With PET-OMAD-S (machine-learned potential), we obtain for TiSiC2 (P3m1) (at 3 GPa) a directionally averaged lattice thermal conductivity κ<sub>L</sub> at 300 K of 77.47 W/mK, a κ<sub>ph</sub>(300 K) perpendicular to the c axis of 91.94 W/mK, a c-axis lattice thermal conductivity at 300 K of 48.53 W/mK and a directionally averaged lattice thermal conductivity at 300 K without isotope scattering of 82.94 W/mK.
With PET-OMAD-S (machine-learned potential), we obtain for Mg4ZnO5 (R-3m) (-0.8% biaxial strain in the (0001) plane) a directionally averaged lattice thermal conductivity κ<sub>L</sub> at 300 K of 13.54 W/mK, a κ<sub>ph</sub>(300 K) perpendicular to the c axis of 16.62 W/mK, a c-axis lattice thermal conductivity at 300 K of 7.382 W/mK and a directionally averaged lattice thermal conductivity at 300 K without isotope scattering of 14.34 W/mK.
With DFT (r2SCAN), we obtain for Hg<sub>2</sub>MgSe<sub>2</sub>Te (Cmc2<sub>1</sub>) a directionally averaged lattice thermal conductivity κ<sub>L</sub> at 300 K of 0.469 W/mK and a directionally averaged lattice thermal conductivity at 300 K without isotope scattering of 0.474 W/mK.
With PET-OMat-S (machine-learned potential), we obtain for Al<sub>2</sub>GaN<sub>3</sub> (I-4m2) (+1.6% uniaxial strain along [100]) a directionally averaged lattice thermal conductivity κ<sub>L</sub> at 300 K of 103.8 W/mK, a κ<sub>ph</sub>(300 K) perpendicular to the c axis of 121.7 W/mK and a directionally averaged lattice thermal conductivity at 300 K without isotope scattering of 108.3 W/mK.